Relaxed structures from a DFT study of the 180° domain wall on (10-10) in wurtzite Al0.500Zn0.250Hf0.250N

They can include metastable forms and reference structures, such as a clean host or a free molecule. Learned potentials proposed many of the starting structures, and made any amorphous part.

The alloy with the wall at one place (54 Al, 27 Hf, 108 N and 27 Zn atoms), relaxed in r2SCAN+rVV10:
216
Lattice="10.1458 0 0 0 9.817 0 -0.0195 1.6341 25.6039" pbc="T T T"
N 2.805 2.438 0.829
Al 4.692 2.339 0.922
N 7.841 5.589 0.948
N 2.736 8.833 0.905
N 7.723 8.898 0.868
Al 4.699 8.958 0.922
Al 9.787 5.688 1.004
Hf 4.937 5.762 0.963
Zn 9.881 8.865 1.007
N 7.891 2.438 1.121
Al 9.871 2.469 1.08
N 2.878 5.791 1.1
N 5.177 0.763 1.782
N 5.44 3.882 1.753
Hf 2.206 0.763 1.899
N 0.193 0.862 1.856
Zn 2.132 4.047 1.871
N 0.119 4.085 1.923
Al 7.37 4.072 1.866
Al 2.165 7.336 1.942
N 5.249 7.489 1.947
Hf 7.246 0.636 1.952
N 0.29 7.164 2.019
Zn 7.343 7.294 1.962
Hf 4.833 3.937 3.734
Al 9.772 4.115 3.727
N 7.788 4.189 3.699
Zn 9.888 0.62 3.824
N 2.813 3.984 3.815
Al 9.782 7.316 3.799
N 2.83 7.411 3.764
Al 4.743 7.44 3.752
N 7.788 0.525 3.933
Zn 4.701 0.609 3.875
N 2.682 0.686 3.873
N 7.921 7.277 3.905
N 5.363 5.756 4.583
N 9.99 2.517 4.68
N 0.133 5.64 4.737
Hf 2.191 5.69 4.728
Al 7.331 5.733 4.691
Zn 1.988 2.318 4.808
N 5.5 2.363 4.784
Hf 7.741 2.381 4.761
N 0.294 8.773 4.789
N 5.408 8.795 4.761
Al 7.256 8.769 4.81
Al 2.167 8.952 4.801
N 2.877 5.53 6.637
N 7.75 5.585 6.602
Hf 4.894 5.718 6.642
Al 9.752 5.656 6.602
N 7.937 8.734 6.615
Al 9.883 8.777 6.597
Zn 4.66 8.852 6.627
N 2.679 8.987 6.579
Hf 4.756 2.284 6.697
Zn 9.958 2.371 6.699
N 2.683 2.321 6.804
N 7.756 2.493 6.785
N 0.311 4.153 7.51
N 0.14 7.189 7.461
N 0.141 0.57 7.628
Al 2.094 0.619 7.563
N 5.459 0.65 7.609
Hf 7.469 0.671 7.601
Al 2.203 4.017 7.573
Al 7.364 7.212 7.599
N 5.384 4.022 7.697
Al 7.28 4.053 7.66
Zn 2.155 7.348 7.657
N 5.458 7.272 7.746
N 2.853 4.037 9.335
N 7.812 7.104 9.438
Zn 9.904 7.187 9.415
N 2.654 10.357 9.401
Zn 4.715 0.67 9.465
Al 9.936 0.704 9.494
N 7.787 3.988 9.488
Hf 9.883 4.02 9.479
Al 4.745 4.064 9.521
Al 4.74 7.234 9.491
N 2.889 7.363 9.531
N 7.977 0.857 9.585
N 0.361 2.271 10.345
N 5.27 2.443 10.307
Al 2.097 8.81 10.339
Hf 2.422 2.327 10.38
N 5.335 5.634 10.443
Al 7.24 5.571 10.407
N 5.486 8.791 10.388
Hf 7.54 8.849 10.423
Al 7.157 2.409 10.463
N 0.25 5.606 10.535
Zn 2.276 5.708 10.472
N 0.153 8.965 10.502
N 7.934 5.49 12.195
N 2.674 8.859 12.245
N 7.745 2.368 12.258
Zn 9.787 2.41 12.322
Zn 4.818 2.519 12.286
Al 4.724 5.546 12.3
Al 9.887 5.569 12.306
Hf 4.752 8.85 12.254
N 2.787 2.35 12.37
N 2.891 5.721 12.399
Al 9.895 8.892 12.354
N 7.927 8.979 12.459
N 0.209 7.249 13.146
Al 7.347 0.85 13.231
Al 7.311 3.946 13.235
N 5.47 4.126 13.206
Al 2.145 7.197 13.196
N 5.422 10.518 13.19
N 0.151 4.067 13.281
Zn 2.165 4.076 13.312
Hf 7.459 7.132 13.273
N 5.405 7.172 13.251
Hf 2.146 10.568 13.345
N 0.133 10.43 13.377
N 2.874 7.341 14.96
Zn 4.76 4.027 15.05
N 7.875 4.018 15.128
Al 9.822 3.973 15.063
Al 4.781 7.237 15.07
Zn 9.961 7.233 15.136
N 7.785 10.722 15.109
N 7.827 7.051 15.231
Hf 4.873 10.671 15.159
Al 9.755 10.66 15.186
N 2.777 3.841 15.266
N 2.822 10.639 15.295
N 5.406 8.834 15.911
N 0.228 2.39 15.957
N 0.383 5.507 15.964
Al 7.318 2.514 16.105
Al 7.165 5.515 16.095
Hf 2.464 5.598 16.101
N 5.247 5.751 16.065
Zn 2.335 8.873 16.101
Hf 7.722 8.863 16.125
Al 2.121 2.386 16.19
N 5.438 2.464 16.188
N 9.927 9.042 16.216
N 7.701 5.543 17.897
Zn 5.276 5.548 18.036
Hf 10.105 5.598 17.977
Hf 5.087 8.898 17.952
Al 0.415 8.993 18.023
Zn 0.272 2.373 18.082
N 2.349 2.387 18.062
Al 5.36 2.467 18.058
N 7.32 2.475 18.066
N 2.374 8.915 18.137
N 7.173 8.875 18.093
N 2.207 5.604 18.202
N 4.764 10.676 18.844
N 9.98 7.44 18.912
N 9.921 10.445 18.948
Al 2.84 3.944 19.017
N 4.757 3.927 19.028
Al 7.902 4.027 18.981
Al 2.718 7.231 19.038
N 4.624 7.215 18.986
Zn 7.901 7.213 18.976
Hf 7.938 10.55 18.999
Al 2.825 10.656 19.003
N 9.759 3.963 19.07
Al 5.316 3.97 20.807
N 7.24 4.153 20.794
Zn 0.368 3.936 20.919
N 2.391 3.955 20.864
Hf 0.202 7.3 20.932
N 2.287 7.272 20.938
Hf 5.409 7.298 20.851
N 7.36 10.413 20.934
Zn 0.383 10.632 20.92
N 2.425 10.611 20.858
Zn 5.284 10.59 20.875
N 7.502 7.287 20.988
Al 2.777 5.547 21.727
N 4.695 5.559 21.694
Al 2.922 2.383 21.811
Hf 7.813 2.376 21.837
Al 7.963 5.628 21.792
N 4.695 8.892 21.774
Al 2.841 9.023 21.783
N 9.759 2.392 21.879
N 4.883 2.488 21.897
Al 7.979 8.92 21.921
N 9.826 5.638 22.016
N 9.861 8.935 21.965
N 2.338 5.506 23.6
N 7.276 5.621 23.572
N 2.23 9.082 23.597
Zn 0.36 2.313 23.741
Al 5.323 2.287 23.736
N 2.395 2.375 23.659
Hf 5.234 5.626 23.657
Al 0.301 9.015 23.746
N 7.406 8.992 23.658
Zn 5.423 9.065 23.657
N 7.249 2.256 23.839
Al 0.357 5.607 23.765
Al 2.824 3.923 24.554
N 4.652 7.325 24.567
Zn 7.799 7.364 24.599
Al 7.993 10.455 24.643
N 9.853 10.482 24.625
Al 2.843 10.603 24.558
N 4.857 3.905 24.651
Hf 7.913 4.01 24.68
N 0.244 7.287 24.737
Hf 2.476 7.341 24.666
N 4.726 10.628 24.659
N 9.928 4.154 24.771
